Simulation summary

antiperovskite Co4N, Cd(Co) center (14-fold site), 12.5% Cd
functional: PBEsol+DMFT
largest lasting moment of a d shell in the paramagnet: 1.556 μB
largest instantaneous moment of a d shell: 1.825 μB

LaCr4Al8 (No. 12), Si(Al) center (14-fold site), 1 in 16
functional: PBEsol+DMFT
largest lasting moment of a d shell in the paramagnet: 0.993 μB
largest instantaneous moment of a d shell: 2.246 μB

Ti3AlN2 MAX phase, Mo(Ti) center (6-fold site), 1 in 24
functional: PBEsol+DMFT
largest lasting moment of a d shell in the paramagnet: 0.133 μB
largest instantaneous moment of a d shell: 1.617 μB

CoCu2 (001) (No. 10), 12.3 Å film
functional: PBEsol+DMFT
largest lasting moment of a d shell in the paramagnet: 1.437 μB
largest instantaneous moment of a d shell: 1.751 μB
mass enhancement of the quasiparticles: 3.792

double perovskite Sr2GdRuO6, neutral Sr(Gd) center, 40-atom cell
functional: PBEsol+DMFT
remark: not the ground state
largest lasting moment of a d shell in the paramagnet: 2.282 μB
largest instantaneous moment of a d shell: 2.626 μB

V2ReMoS8 (No. 25), neutral Vac(S) center (next to 2 Mo and 1 V), 24-atom cell
functional: PBEsol+DMFT
largest lasting moment of a d shell in the paramagnet: 0.432 μB
largest instantaneous moment of a d shell: 1.843 μB

Heusler Co2MnGa (Fm-3m), Au substituting for Mn, 1 in 8
functional: PBEsol+DMFT
largest lasting moment of a d shell in the paramagnet: 3.365 μB
largest instantaneous moment of a d shell: 3.564 μB

L21 NbCo2Al
functional: PBEsol+DMFT
largest lasting moment of a d shell in the paramagnet: 0.548 μB
largest instantaneous moment of a d shell: 1.708 μB